Simulation summary

Compound, Symmetry, Case, Method, Remark, Result
YPb2SbO6, C2/m, strained +4.5% in shear between [001] and [010], DFT (LDA), -, energy difference ΔE with respect to the unstrained lattice 5.456 meV/atom; shear component of the stress tensor 2.819 GPa
Hf2ZrS2Se4, C2/m, "-3% biaxial strain in (001), no Poisson relaxation", r2SCAN+D3(BJ), without LO-TO splitting, top zone-centre optical mode 323 1/cm
CdHg2ZnS4, Cm, under uniaxial strain of -1% in the [100] direction, PET-OMat-S (machine-learned potential), -, lowest ω_opt(Γ) (< 0 if imaginary) 23.43 1/cm
Mg3Y6Cu2Ni, Cmmm, (010) plane strained biaxially by +0.5%, vdW-DF3-opt2, -, average DOS within approximately ±0.4 eV of the Fermi level 0.863 states/eV per atom
Li5CuO4, C2/m, -, LDA+U, doubtful, m_h* (harmonic average over directions) 2.887 m₀
Pt7Ni, Fm-3m, (001) plane strained biaxially by +1%, DFT-PBEsol, -, calculated energy gap 0.0 eV
Au5Cu, P4/mmm, -, hybrid DFT (HSE06), -, E_f 0.0 eV/atom
Li6InSn, P-6m2, using the Mg6InSn cell parameters, v2-sregTM, -, average DOS within approximately ±0.2 eV of the Fermi level 0.463 states/eV per atom
Pb3Ge2Sn, Imm2, -, DFT (LDA), -, atomic volume 31 Å^3/atom
MoSi5Sn6, P3m1, -, PBEsol+SOC, -, magnetic moment 0.2 μB per atom
NaPbSeI, R3m, -, AM05, -, calculated energy gap 2.0 eV
HfTiN2O, I4mm, (110) plane strained biaxially by +1.6%, BLYP+U, -, energy difference ΔE with respect to the unstrained lattice 8.764 meV/atom; mean in-plane stress (negative in compression) 5.214 GPa
CsNaLiTaS4, I-4, at 3 gigapascals, DFT (r2SCAN), -, static dielectric constant κ 7
Li2TlAsO4, I-42m, -, DFT (r2SCAN), -, calculated energy gap 3.3 eV
SrScInSnO6, R3, -, GW (G₀W₀@r2SCAN), -, calculated energy gap 4.4 eV
PdSi2P3, Imm2, using the NiSi2P3 cell parameters, hybrid DFT (HSE06), -, average DOS within approximately ±0.2 eV of the Fermi level 0.087 states/eV per atom
CaAl2Ge2O8, P-3, -, rigid-ion Morse (force field), -, K_0 103 GPa
In3AlP2As2, Amm2, -, DFT (r2SCAN), -, lowest ω_opt(Γ) (< 0 if imaginary) 47.71 1/cm
Mg3Cu2Ag3, P-62m, -, AM05, -, average DOS within approximately ±0.2 eV of the Fermi level 0.324 states/eV per atom
Y2C, P-3m1, -, DFT (r2SCAN), -, volumetric mass density 4.502 g/cm^3; ⟨d_NN⟩ 2.478 Å; unit-cell parameter a 3.598 Å; c 6.245 Å; minimum Y–neighbor distance d_min 2.478 Å
CdLuAlSe3Te, P1, -, DFT (r2SCAN), -, atomic volume 31 Å^3/atom
Hf4InGa, C2/m, -, DFT-PBEsol, -, average DOS within approximately ±0.2 eV of the Fermi level 0.601 states/eV per atom
Cd3Hg2Zn3S8, P3m1, at 4.5 gigapascals, hybrid DFT (HSE06), -, volumetric strain -6.071 %
In2Al2GaN4As, Imm2, -, DFT (r2SCAN), -, atomic volume 14 Å^3/atom